DFT results

Calculations on SrCa$_3$O$_4$ (space group R$\bar{3}$m) with DFT (r2SCAN) yield a net spin moment of 0.00 μ_B/atom. Calculations on Sn$_2$H$_3$CPO$_3$Cl$_2$ (space group P$\bar{1}$) with r2SCAN+rVV10 yield a net spin moment of 0.00 μ_B/atom.